Computed values

MACE-MPA-0 (machine-learned potential) run on Zr6Nb (space group R-3) finished: elastic constant C11 = 119.7 GPa, elastic constant C12 = 80.44 GPa, elastic constant C13 = 67.94 GPa, elastic constant C33 = 136.6 GPa, elastic constant C44 = -29.30 GPa
SevenNet-l3i5 (machine-learned potential) run on As2B3P2Sb (space group P3m1) finished: elastic constant C11 = 170.2 GPa, elastic constant C12 = 84.78 GPa, elastic constant C13 = -4.11 GPa, elastic constant C33 = 72.23 GPa, elastic constant C44 = -227.2 GPa
PET-MAD-S 1.6+D3(BJ) (machine-learned potential) run on ordered Mg0.5Hg0.5S (space group R-3m) finished: elastic constant C11 = 63.13 GPa, elastic constant C12 = 27.05 GPa, elastic constant C13 = 30.25 GPa, elastic constant C33 = 218.4 GPa, elastic constant C44 = -6.66 GPa
DFT-PBEsol run on AgBaZn2 (space group Fm-3m) (remark: doubtful: the cell is unstable against strain in DFT) finished: elastic constant C11 = 49.07 GPa, elastic constant C12 = 39.67 GPa, elastic constant C44 = -38.26 GPa
DFT-HSE06 run on TaRhPtCu (space group F-43m) (remark: doubtful: the cell is unstable against strain in DFT) finished: elastic constant C11 = 96.91 GPa, elastic constant C12 = 317.1 GPa, elastic constant C44 = 108.9 GPa
DFT (LDA) run on ordered Cd0.5Zn0.5O (space group P-4m2), on the lattice of MgZnO2 finished: elastic constant C11 = 262.2 GPa, elastic constant C12 = 265.4 GPa, elastic constant C13 = 265.3 GPa, elastic constant C33 = 229.7 GPa, elastic constant C44 = -176.1 GPa
MACE-MPA-0 (machine-learned potential) run on AgLiS (space group F-43m) (remark: doubtful: the cell is unstable against strain in DFT) finished: elastic constant C11 = 35.17 GPa, elastic constant C12 = 55.94 GPa, elastic constant C44 = -21.97 GPa
PET-OMAD-S (machine-learned potential) run on LaO3Sb (space group R3m) finished: elastic constant C11 = 76.60 GPa, elastic constant C12 = 78.69 GPa, elastic constant C13 = 20.14 GPa, elastic constant C33 = 25.48 GPa, elastic constant C44 = -1.78 GPa
SevenNet-0 (machine-learned potential) run on Fe2GeIn (space group Fm-3m) (remark: not the ground state) finished: elastic constant C11 = 129.5 GPa, elastic constant C12 = 103.4 GPa, elastic constant C44 = -61.56 GPa
MACE-MPA-0 (machine-learned potential) run on Ag2SrTe2 (space group P-3m1) (remark: doubtful: the cell is unstable against strain in DFT) finished: elastic constant C11 = 49.98 GPa, elastic constant C12 = 32.87 GPa, elastic constant C13 = 23.76 GPa, elastic constant C33 = 55.67 GPa, elastic constant C44 = -16.95 GPa
DFT-PBEsol run on BaMgO2 (space group P4/nmm) (remark: doubtful: the cell is unstable against strain in DFT) finished: elastic constant C11 = 98.90 GPa, elastic constant C12 = 175.0 GPa, elastic constant C13 = 42.74 GPa, elastic constant C33 = 173.6 GPa, elastic constant C44 = 39.77 GPa
DFT-PBEsol run on F3Li3MoS3 (space group R3) (remark: doubtful: the cell is unstable against strain in DFT) finished: elastic constant C11 = 19.77 GPa, elastic constant C12 = 81.31 GPa, elastic constant C13 = 17.07 GPa, elastic constant C33 = 45.55 GPa, elastic constant C44 = -0.62 GPa
PET-OMAD-S (machine-learned potential) run on CsH6IrPb (space group P3m1) finished: elastic constant C11 = 40.70 GPa, elastic constant C12 = 19.80 GPa, elastic constant C13 = 2.92 GPa, elastic constant C33 = 3.20 GPa, elastic constant C44 = -1.97 GPa
MACE-MPA-0 (machine-learned potential) run on Ba2Lu2O5 (space group P4/mmm) finished: elastic constant C11 = 139.1 GPa, elastic constant C12 = 149.8 GPa, elastic constant C13 = 57.91 GPa, elastic constant C33 = 127.7 GPa, elastic constant C44 = 40.54 GPa
DFT-HSE06 run on InNZr3 (space group Pm-3m) finished: elastic constant C11 = 38.21 GPa, elastic constant C12 = 205.5 GPa, elastic constant C44 = -5.90 GPa
SevenNet-l3i5 (machine-learned potential) run on AsLi2Rb (space group Fm-3m) (remark: doubtful: the cell is unstable against strain in DFT) finished: elastic constant C11 = 56.27 GPa, elastic constant C12 = 13.37 GPa, elastic constant C44 = -47.03 GPa
PET-MAD-S 1.6 (machine-learned potential) run on CsNaI2 (space group P4/nmm) (remark: doubtful: the cell is unstable against strain in DFT) finished: elastic constant C11 = -9.14 GPa, elastic constant C12 = 37.74 GPa, elastic constant C13 = 2.57 GPa, elastic constant C33 = 18.34 GPa, elastic constant C44 = 2.16 GPa
MACE-MPA-0+D3(BJ) (machine-learned potential) run on CeOHI (space group R-3m) finished: elastic constant C11 = 139.9 GPa, elastic constant C12 = 31.59 GPa, elastic constant C13 = -2.83 GPa, elastic constant C33 = 2.44 GPa, elastic constant C44 = -4.83 GPa
PET-OMAD-S (machine-learned potential) run on SrCAs2 (space group R-3m) finished: elastic constant C11 = 29.94 GPa, elastic constant C12 = 24.74 GPa, elastic constant C13 = 23.90 GPa, elastic constant C33 = 42.93 GPa, elastic constant C44 = -0.78 GPa
PET-MAD-S 1.6 (machine-learned potential) run on AuRhZr2 (space group P4/mmm) (remark: doubtful: it relaxed to a cell whose proportions differ from the given one's by over 8%) finished: elastic constant C11 = 158.7 GPa, elastic constant C12 = 96.77 GPa, elastic constant C13 = 134.9 GPa, elastic constant C33 = 178.1 GPa, elastic constant C44 = 39.22 GPa
SevenNet-0 (machine-learned potential) run on CaF4Hg (space group P4/mmm) finished: elastic constant C11 = 105.7 GPa, elastic constant C12 = 81.64 GPa, elastic constant C13 = 49.55 GPa, elastic constant C33 = 126.0 GPa, elastic constant C44 = -153.0 GPa
DFT-PBEsol run on Pt2Ti (space group I4/mmm) (remark: doubtful: the cell is unstable against strain in DFT) finished: elastic constant C11 = 202.9 GPa, elastic constant C12 = 283.1 GPa, elastic constant C13 = 190.4 GPa, elastic constant C33 = 303.7 GPa, elastic constant C44 = 88.40 GPa
PET-MAD-S 1.6 (machine-learned potential) run on F5FrPb2 (space group I4/mmm) finished: elastic constant C11 = 90.19 GPa, elastic constant C12 = 47.05 GPa, elastic constant C13 = 9.57 GPa, elastic constant C33 = 53.31 GPa, elastic constant C44 = -3.85 GPa
rigid-ion Morse (force field) run on MgO2Sr (space group P4/nmm) (remark: doubtful: the cell is unstable against strain in DFT) finished: elastic constant C11 = -113.7 GPa, elastic constant C12 = 370.9 GPa, elastic constant C13 = 34.70 GPa, elastic constant C33 = 166.8 GPa, elastic constant C44 = 27.30 GPa
DFT-HSE06 run on Br6GaLuRb2 (space group R-3) (remark: doubtful: the cell is unstable against strain in DFT) finished: elastic constant C11 = 23.20 GPa, elastic constant C12 = 14.70 GPa, elastic constant C13 = 9.84 GPa, elastic constant C33 = 16.51 GPa, elastic constant C44 = 0.35 GPa
PET-OMAD-S (machine-learned potential) run on CsLiS (space group R-3m) finished: elastic constant C11 = 20.09 GPa, elastic constant C12 = 4.12 GPa, elastic constant C13 = -0.29 GPa, elastic constant C33 = -0.58 GPa, elastic constant C44 = -0.05 GPa
SevenNet-0 (machine-learned potential) run on TiNiIrSn (space group I-4m2) finished: elastic constant C11 = 177.0 GPa, elastic constant C12 = 124.2 GPa, elastic constant C13 = 161.2 GPa, elastic constant C33 = 207.7 GPa, elastic constant C44 = 33.12 GPa
DFT-HSE06 run on AsInSn (space group F-43m) (remark: doubtful: the cell is unstable against strain in DFT) finished: elastic constant C11 = 39.99 GPa, elastic constant C12 = 43.72 GPa, elastic constant C44 = -25.44 GPa
PET-OMat-S (machine-learned potential) run on IrKS2 (space group R-3m) finished: elastic constant C11 = 101.7 GPa, elastic constant C12 = 33.33 GPa, elastic constant C13 = 26.07 GPa, elastic constant C33 = 116.1 GPa, elastic constant C44 = -19.55 GPa
SevenNet-0+D3(BJ) (machine-learned potential) run on Ag2CsLiTe2 (space group P-3m1) (remark: doubtful: the cell is unstable against strain in DFT) finished: elastic constant C11 = 37.68 GPa, elastic constant C12 = 31.08 GPa, elastic constant C13 = 15.76 GPa, elastic constant C33 = 28.99 GPa, elastic constant C44 = 4.51 GPa
MACE-MPA-0 (machine-learned potential) run on Al2PdPt (space group P4/mmm) finished: elastic constant C11 = 153.7 GPa, elastic constant C12 = 172.6 GPa, elastic constant C13 = 160.4 GPa, elastic constant C33 = 217.6 GPa, elastic constant C44 = 75.99 GPa
DFT-PBEsol run on CuMg2Sn (space group F-43m) (remark: doubtful: the cell is unstable against strain in DFT) finished: elastic constant C11 = 41.29 GPa, elastic constant C12 = 65.48 GPa, elastic constant C44 = 6.55 GPa